Simulation summary

With DFT-r2SCAN, we obtain for a (112) slab of tetragonal PbSiO4 in I41/amd a surface formation energy of 0.9 J m-2. Calculations on Cu2ZnSnTeSe3 in Cm with r2SCAN+rVV10 yield a shear modulus of elasticity of 26 GPa and a Young's modulus (Y) of 68 GPa. With r2SCAN+rVV10, we obtain for monoclinic Zn2Be8PoTe9 in Pm a calculated energy band gap of 1.6 eV. Calculations on tetragonal MgZnO2 in P4/mmm with DFT-r2SCAN yield a cell volume per atom of 10 Å³/atom. Calculations on triclinic Si39P2Se40S39 in P1 with DFT-HSE06 yield a calculated energy band gap of 3.0 eV. Calculations on tetragonal CsLiTiAs2 in I-4m2 with r2SCAN+rVV10 yield a cell volume per atom of 27 Å³/atom. With DFT-r2SCAN, we obtain for tetragonal SrPdF4 in I4/mcm a cell volume per atom of 15 Å³/atom. Calculations on monoclinic K2Cr4O13 in P21/c with DFT-r2SCAN yield a ΔHf of -1.9 eV atom⁻¹. With DFT-HSE06, we obtain for YSc3S6 in Ia-3 a calculated Eg^dir of 2.56 eV and a calculated band gap including spin-orbit coupling of 2.54 eV. With r2SCAN+U+rVV10, we obtain for a (001) slab of orthorhombic TiO(NO3)2 in I212121 (remark: may be polar) a surface formation energy of 0.7 J m-2. With DFT-r2SCAN, we obtain for a (100) slab of monoclinic Mg3Rh2Cu2CdSb4 in Pm (remark: on the RhCdSb side of (100), with the saddle 0.25 eV below the gas) an energy barrier for dissociating gaseous H2 on the surface (r²SCAN) of 0 eV. Calculations on monoclinic KFeAs2O7 in P21/c with r2SCAN+U yield a magnetization M of 0.0 μB/atom. Calculations on orthorhombic HfTiO4 in P21212 with DFT-r2SCAN yield a cell volume per atom of 11 Å³/atom. With DFT-HSE06, we obtain for orthorhombic InAlSiO5 in Pnma a calculated Eg^dir of 4.80 eV. With an optimally tuned hybrid with spin-orbit coupling, we obtain for orthorhombic CsVO2(SO4) in Pbcm a calculated energy band gap of 5.1 eV. Calculations on a (001) slab of tetragonal Zn11Se10Cl2 in P-4m2 with r2SCAN+rVV10 yield an ionisation energy I at the semilocal level of 6.58 eV and an electron affinity χ from a semilocal functional of 4.59 eV. Calculations on Sr3VO5 in P4/ncc with DFT-HSE06 yield a calculated Eg^dir of 2.58 eV. With r2SCAN+rVV10, we obtain for a (001) slab of monoclinic Pb2UO5 in C2/c (against: water) an ionisation energy I at the semilocal level of 5.62 eV and an electron affinity χ from a semilocal functional of 3.83 eV. With DFT-HSE06, we obtain for pyrochlore Pb2Ru2O7 a calculated energy band gap of 0.0 eV. Calculations on orthorhombic Re4MnIr5 in Pmma with DFT-r2SCAN yield a site magnetic moment (max.) of 3.52 Bohr magnetons, a μ_0M_s of 0.00 T, an absolute DOS spin polarization at EF of 0.00 % and a lowest energy among non-FM spin configurations, referenced to FM of -278 meV per magnetic atom. Calculations on monoclinic GdIn7Se20 in P21 with DFT-HSE06 yield a calculated energy band gap of 2.0 eV. Experimentally, TiO2 (phase not stated) has a formation enthalpy of -944.7 kJ/mol (298 K). Calculations on cubic TiO2 in Fd-3m with DFT-r2SCAN yield a ΔHf of -3.1 eV atom⁻¹. Calculations on tetragonal Sr2TaVO6 in I4/m with r2SCAN+U yield a shear modulus of elasticity of 97 GPa and a Young's modulus (Y) of 246 GPa. With RPBE, we obtain for a (001) slab of tetragonal Ti12Mo4N15 in I4/mmm (slab: large) a hydrogen adsorption energy calculated with the RPBE functional of -0.37 eV, a nitrogen adsorption energy calculated with the RPBE functional of -0.98 eV and a difference in energy of adsorption (H minus N) at the GGA-RPBE level of 0.61 eV. With r2SCAN+rVV10, we obtain for orthorhombic LaSI in Pmmn (NSP calculation) a cell volume per atom of 39 Å³/atom. With r2SCANh, we obtain for triclinic Zn15PtTi16O48 in P1 a calculated band gap including spin-orbit coupling of 2.11 eV, a density of 5.43 g/cm3 and an E_hull (compound itself excluded from the hull) of 36 meV atom⁻¹. Calculations on chalcopyrite MgSiSb2 with r2SCAN+rVV10 yield a shear modulus of elasticity of 22 GPa and a Young's modulus (Y) of 58 GPa. Calculations on a (11-20) slab of rhombohedral CuBe4AlO6 in R-3m with r2SCAN+U yield a surface formation energy of 1.5 J m-2. Calculations on Sm2(O2)(SeO3)2·2H2O in P21/c with r2SCAN+rVV10 yield a cell volume per atom of 13 Å³/atom. With DFT-r2SCAN, we obtain for hexagonal Hf5Sn4 in P63/mcm a density of 11.69 g/cm3, an E_hull (compound itself excluded from the hull) of -31 meV atom⁻¹, a cohesive energy of the solid of 5.42 eV atom⁻¹ and an electronic DOS g(EF) of 0.41 per eV per atom. With DFT-r2SCAN, we obtain for tetragonal Cu4FeIn3Te8 in P-4 a cell volume per atom of 29 Å³/atom. Calculations on tetragonal SrNdAlGeO6 in P42/m with DFT-r2SCAN yield a cell volume per atom of 11 Å³/atom.